First-principles data

LuGa₃O₆ (No. 8), biaxial ε∥ = -1.2%, (010) plane; PBE; conduction-band effective mass 0.27 m_e
ScGa₅N₆ (No. 8); LDA; conduction-band effective mass 0.20 m_e
TiSiO₄ (No. 12); r2SCAN (remark: doubtful); conduction-band effective mass 4.63 m_e
SnBiScTe4 (R3m); PBEsol; conduction-band effective mass 0.71 m_e
AlScInN₃ (No. 12), ordered, space group C2, 57% unlike pairs; PBEsol; conduction-band effective mass 0.25 m_e
ordered In₀.₅Ga₀.₅P₀.₇₅As₀.₂₅ (No. 160), ε_[0001] = +3%, uniaxial; rSCAN; conduction-band effective mass 0.06 m_e
ordered AlP₀.₂₅As₀.₇₅ (No. 38); PBEsol; conduction-band effective mass 0.30 m_e
Ga3AlN4 (Pm); r2SCAN; conduction-band effective mass 0.22 m_e
MgSiN₂ (No. 160), biaxial ε∥ = -1.5%, (0001) plane; rSCAN; conduction-band effective mass 0.41 m_e
Cs₂ScTlCl₆ (No. 225), biaxial ε∥ = -0.8%, (001) plane; LDA; conduction-band effective mass 1.28 m_e
Pb₂CuTeO₆ (No. 87), (001) biaxial strain, ε∥ = +2%, ε⊥ = 0; r2SCAN; conduction-band effective mass 1.58 m_e
ordered ZnS₀.₈₇₅Se₀.₁₂₅ (No. 156), under 20 GPa; LDA (remark: doubtful); conduction-band effective mass 0.19 m_e
Cs₂BaSi₄ (No. 46); PBE; conduction-band effective mass 1.05 m_e
orthorhombic SiSe2 (Ibam), -0.75% biaxial strain in the (001) plane; r2SCAN+rVV10; conduction-band effective mass 0.62 m_e
ordered SnZr₀.₅Ti₀.₅O₃ (No. 25), ε_[010] = +3%, uniaxial; PBEsol (remark: doubtful); conduction-band effective mass 0.32 m_e
LaBiAl₂O₆ (No. 155); PBEsol; conduction-band effective mass 0.32 m_e